Calculated properties

When triclinic Pd₄BiSb₁₂ (No. 1) is calculated with r2SCAN, the density is 8.02 g/cm³, the energy above the convex hull of competing phases is 85 meV atom⁻¹, the cohesive energy E_c is 3.06 eV per atom and the electronic density of states at the Fermi level N(E_F) is 0.39 per eV per atom.
When tetragonal ScNi₂P₂ (No. 139) is calculated with r2SCAN, the density is 5.77 g/cm³, the cohesive energy E_c is 5.03 eV per atom and the electronic density of states at the Fermi level N(E_F) is 0.28 per eV per atom.
When monoclinic LaMn₃Cr₄O₁₂ (No. 15) is calculated with r2SCAN+U, the density is 5.24 g/cm³ and the energy above the convex hull of competing phases is 172 meV atom⁻¹.
When rhombohedral CsYS₂ (No. 166) is calculated with r2SCAN+rVV10, the density is 4.14 g/cm³, the energy above the convex hull of competing phases is -109 meV atom⁻¹ and the cohesive energy E_c is 5.00 eV per atom.
We ran PBE on Hf4Nb2O13 (P-1) and found that its density is 5.90 g/cm³, its energy above the convex hull of competing phases is 174 meV atom⁻¹ and its cohesive energy E_c is 7.22 eV per atom.
When vacancy-ordered double perovskite Cs₂HfI₆ is calculated with r2SCAN+rVV10, the density is 5.16 g/cm³, the energy above the convex hull of competing phases is -69 meV atom⁻¹ and the cohesive energy E_c is 3.34 eV per atom.
We ran r2SCAN+U on cubic Rb₂MnCl₆ (No. 225) and found that its density is 2.98 g/cm³ and its energy above the convex hull of competing phases is -31 meV atom⁻¹.
When triclinic C₃H₄O₂Se (No. 2) is calculated with r2SCAN+rVV10, the density is 2.25 g/cm³, the energy above the convex hull of competing phases is 289 meV atom⁻¹ and the cohesive energy E_c is 4.44 eV per atom.
When orthorhombic RbK₂Ag₂Au₅ (No. 65) is calculated with r2SCAN, the density is 8.29 g/cm³, the energy above the convex hull of competing phases is 37 meV atom⁻¹, the cohesive energy E_c is 2.77 eV per atom and the electronic density of states at the Fermi level N(E_F) is 0.18 per eV per atom.
When tetragonal LaZnAs₂ (No. 129) is calculated with r2SCAN, the density is 6.59 g/cm³, the energy above the convex hull of competing phases is 134 meV atom⁻¹, the cohesive energy E_c is 3.70 eV per atom and the electronic density of states at the Fermi level N(E_F) is 0.30 per eV per atom.
As measured, CsMnCl3 (CsMnCl3 I (rhombohedral, 9-layer), R-3m) has a density of 3.48 g/cm³ (immersion). When cubic perovskite CsMnCl₃ is calculated with r2SCAN+U, the density is 3.61 g/cm³ and the energy above the convex hull of competing phases is 11 meV atom⁻¹.
We ran r2SCAN on Ba2ZnAlSi2 (P-6m2) and found that its density is 4.27 g/cm³, its energy above the convex hull of competing phases is 6 meV atom⁻¹, its cohesive energy E_c is 3.54 eV per atom and its electronic density of states at the Fermi level N(E_F) is 0.49 per eV per atom.
We ran r2SCAN on hexagonal NbCo₃B₂ (No. 191) and found that its density is 8.30 g/cm³, its cohesive energy E_c is 5.82 eV per atom and its electronic density of states at the Fermi level N(E_F) is 0.44 per eV per atom.
When TiMn2 (P63/mmc) is calculated with PBEsol, the density is 7.17 g/cm³ and the electronic density of states at the Fermi level N(E_F) is 1.36 per eV per atom.
When triclinic Cr₂F₅ (No. 2) is calculated with r2SCAN+U, the density is 3.35 g/cm³ and the energy above the convex hull of competing phases is 28 meV atom⁻¹.
When rhombohedral Na₂Ca₈O₉ (No. 166) is calculated with r2SCAN, the density is 3.25 g/cm³, the energy above the convex hull of competing phases is 27 meV atom⁻¹ and the cohesive energy E_c is 5.23 eV per atom.